Calculated properties

Sn₄OF₆ (010) in P2₁2₁2₁, t_film = 10.7 Å; TASK; electron affinity 1.1 eV
KPdH (100) in Cmcm, t_film = 10.9 Å; r2SCAN+SOC; electron affinity 2.2 eV
RuPt in R-3m, (10-11) surface, 9.3 Å film; r2SCAN meta-GGA; work function 5.3 eV
BaLaPd₂Sb₂ (112̄0) in P3̄m1, t_film = 9.1 Å; DFT (PBEsol); calculated band gap 0.0 eV